First-principles data

| crystal | case | functional | remark | result |
|---|---|---|---|---|
| B at the Cu Σ11 (113) symmetric tilt GB with [1-10] tilt axis (fcc) | one solute atom per 0.85 nm² | RPBE | only its sign in r2SCAN was checked against measurements | Rice-Wang change in the work of separation per solute atom (negative if embrittling) (solute left where the cleavage finds it) 0.43 eV |
| Al at the Σ19 (116)[1-10] symmetric tilt grain boundary in bcc Mo | one solute atom per 0.61 nm² | RPBE | only its sign in r2SCAN was checked against measurements | Rice-Wang change in the work of separation per solute atom (negative if embrittling) (solute left where the cleavage finds it) -0.46 eV |
| B at the (20-21)[1-210] symmetric tilt grain boundary in hcp Ru | one solute atom per 0.72 nm² | RPBE | only its sign in r2SCAN was checked against measurements | Rice-Wang change in the work of separation per solute atom (negative if embrittling) (solute left where the cleavage finds it) 0.34 eV |
| H at the Σ5 (310)[001] symmetric tilt grain boundary in fcc Rh | one solute atom per 0.91 nm² | RPBE | only its sign in r2SCAN was checked against measurements | Rice-Wang change in the work of separation per solute atom (negative if embrittling) (solute at its most stable site on either fracture surface) -0.48 eV |
| interstitial B at the Σ7 (321)[-111] symmetric tilt grain boundary in CsCl-type NiAl | one solute atom per 0.92 nm² | RPBE | not checked against measurements | Rice-Wang change in the work of separation per solute atom (negative if embrittling) (solute at its most stable site on either fracture surface) 0.46 eV |
| interstitial B at the (011) twin boundary in MnP-type NiSi | one solute atom per 0.66 nm² | DFT (PBEsol) | not checked against measurements | Rice-Wang change in the work of separation per solute atom (negative if embrittling) (solute at its most stable site on either fracture surface) -0.98 eV |
| Sn at the coincidence interface of Cu(111) with Ta-terminated rock-salt TaN(111) | one solute atom per 0.72 nm², matched at 13:9 surface cells, rotated by 13.9°, TaN strained by -2.3% and -2.3% | RPBE | the same calculation in r2SCAN missed its lab check; an idealized interface, with no sites tried inside the TaN; the partner has distorted; the conductor would break within itself first | Rice-Wang change in the work of separation per solute atom (negative if embrittling) (solute on the Cu fracture surface) -0.79 eV |
| Ir Σ5 (001) twist GB (fcc) with Si | one solute atom per 0.74 nm² | RPBE | only its sign in r2SCAN was checked against measurements | Rice-Wang change in the work of separation per solute atom (negative if embrittling) (solute left where the cleavage finds it) -0.45 eV |
| interstitial H at the coincidence interface of C54 TiSi2(001) with Si-terminated 3C-SiC(111) | one solute atom per 0.59 nm², matched at 3:7 surface cells, rotated by 10.7°, SiC strained by 1.6% and 1%, with a the shortest axis and c the longest | RPBE | the same calculation in r2SCAN missed its lab check; an idealized interface, with no sites tried inside the SiC; includes a transfer of charge that parted faces wouldn't have | Rice-Wang change in the work of separation per solute atom (negative if embrittling) (solute on the SiC fracture surface) -1.76 eV |
| interstitial B at the (011) TB in C54-type TiSi<sub>2</sub> | one solute atom per 1.13 nm², with a the shortest axis and c the longest | DFT (PBEsol) | not checked against measurements; the fracture surfaces are metastable | Rice-Wang change in the work of separation per solute atom (negative if embrittling) (solute at its most stable site on either fracture surface) -0.93 eV |
| interstitial N at the (211) twin boundary in θ-CuAl2 | one solute atom per 0.74 nm² | DFT (PBEsol) | not checked against measurements | Rice-Wang change in the work of separation per solute atom (negative if embrittling) (solute left where the cleavage finds it) 0.30 eV |
| carbon interstitial at the Σ5 (210)[001] symmetric tilt GB in RuAl (CsCl structure type) | one solute atom per 1.19 nm² | RPBE | not checked against measurements | Rice-Wang change in the work of separation per solute atom (negative if embrittling) (solute left where the cleavage finds it) -0.63 eV |
| interstitial N at the NiAl(110)/Si-terminated 3C-SiC(111) interface | one solute atom per 1.16 nm², matched at 10:14 surface cells, rotated by 10.9°, SiC strained by 1.4% and -0.6% | DFT (PBEsol) | the same calculation in r2SCAN missed its lab check; an idealized interface, with no sites tried inside the SiC | Rice-Wang change in the work of separation per solute atom (negative if embrittling) (solute on the NiAl fracture surface) 0.87 eV |
| interstitial N at the Σ11 (113)[1-10] symmetric tilt grain boundary in L12 Al3Sc | one solute atom per 1.11 nm² | RPBE | not checked against measurements | Rice-Wang change in the work of separation per solute atom (negative if embrittling) (solute left where the cleavage finds it) -0.10 eV |
| Mg-for-Mo substitution at the (112)[1-10] symmetric tilt grain boundary in MoSi<sub>2</sub> with the C11b structure | one solute atom per 0.82 nm² | DFT (PBEsol) | not checked against measurements | Rice-Wang change in the work of separation per solute atom (negative if embrittling) (solute at its most stable site on either fracture surface) -1.79 eV |
| Ag at the coherent Cu(111)/bilayer h-BN interface | one solute atom per 0.66 nm², matched at 1:1 surface cells, rotated by 0°, BN strained by 0.7% and 0.7% | RPBE+D4 | the same calculation in r2SCAN missed its lab check; an idealized interface, with no sites tried inside the BN; includes a transfer of charge that parted faces wouldn't have | Rice-Wang change in the work of separation per solute atom (negative if embrittling) (solute on the BN fracture surface) 2.48 eV |